Compound & Space group & System & Functional & Remark & Result \\
\hline
Ge2Cd2S3Te & Cm & - & GAM & - & calculated band-gap energy 0.36 eV \\
tetragonal SnHgZn$_2$S$_4$ & I$\bar{4}$2m, No. 121 & -3% biaxial strain in the (001) plane, other dimensions held & DFT (PBEsol) & doubtful & conduction-band effective mass 0.49 m_e \\
rhombohedral Zr$_6$CAs & R$\bar{3}$, No. 148 & - & SevenNet-0 (machine-learned potential) & without LO-TO splitting & highest optical phonon frequency at Γ 547 cm-1 \\
tetragonal YLu$_2$Hg$_3$ & P4/mmm, No. 123 & - & mBEEF & doubtful: it includes the strain energy of another functional's geometry & formation energy per atom -0.62 eV per atom \\
monoclinic CuAl$_6$ & C2/m, No. 12 & at 10 GPa & DFT (PBEsol) & - & density of electronic states g(E) within roughly 0.2 eV on either side of the Fermi level 0.321 states/eV per atom \\
LuHBrI & P-3m1 & P-3m1 order with 10% unlike pairs & HSE06+D3 & - & cell length a 3.832 Å; unit-cell edge length c 15.07 Å; density ρ 6.635 g/cm^3; mean NN distance 2.586 Å \\
tetragonal NiGe (nickel monogermanide) & P4/mmm, No. 123 & on the lattice of NiSi & DFT (PBEsol) & - & net magnetization 0.00 μB/atom \\
tetragonal CO$_2$ (carbon dioxide) & P4$_2$/mnm, No. 136 & at 2 GPa & PBEsol0 & - & calculated lowest direct band-gap energy E$_{dir}$ 9.713 eV \\
cubic MnZnGa$_4$O$_8$ & F$\bar{4}$3m, No. 216 & -1% biaxial strain in the (111) plane & PBEsol+DMFT & - & calculated band-gap energy 3.15 eV \\
orthorhombic Ti$_3$CrC$_4$ & Cmmm, No. 65 & - & MACE-MPA-0 (machine-learned potential) & - & minimum optical phonon frequency ω$_{min}$ at the Γ point (imaginary modes negative) 134.4 cm-1 \\
Ru6Sn5P & Immm & - & DFT (r2SCAN) & - & density ρ 10.69 g/cm^3; mean NN distance 2.690 Å; cell length a 4.493 Å; b-axis length 6.340 Å; unit-cell edge length c 13.42 Å; ⟨d⟩ from the Sn site to its 14 NNs 2.936 Å \\
tetragonal PdSn$_3$P$_4$ & I$\bar{4}$2m, No. 121 & - & DFT (r2SCAN) & - & density of electronic states g(E) within roughly 0.2 eV on either side of the Fermi level 0.060 states/eV per atom \\
tetragonal RhCo$_2$Pt$_2$Al$_5$ & P4/mmm, No. 123 & - & MACE-MPA-0 (machine-learned potential) & - & minimum optical phonon frequency ω$_{min}$ at the Γ point (imaginary modes negative) 44.26 cm-1 \\
tetragonal IrCuHgGa & I$\bar{4}$m2, No. 119 & - & hybrid DFT (HSE06) & - & density of electronic states g(E) within roughly 0.2 eV on either side of the Fermi level 0.276 states/eV per atom; Fermi velocity averaged over the Fermi surface 8.375 10⁵ m/s \\
Sc2Cu2Al2InSn & Cmmm & +2.25% biaxial strain in the (100) plane & PET-MAD-S 1.6 (machine-learned potential) & - & ΔE vs. the undeformed cell 7.384 meV/atom; average of the two in-plane principal stresses (tension taken as positive) 2.814 GPa \\
1T-niobium(IV) selenide & P$\bar{3}$m1, No. 164 & +2.4% uniaxial strain along [11-20], other dimensions held & HSE06+D3(BJ) & - & density of electronic states g(E) within roughly 0.2 eV on either side of the Fermi level 0.454 states/eV per atom; Fermi velocity averaged over the Fermi surface 5.961 10⁵ m/s; ΔE vs. the undeformed cell 5.587 meV/atom; uniaxial normal stress (compression negative) 3.621 GPa \\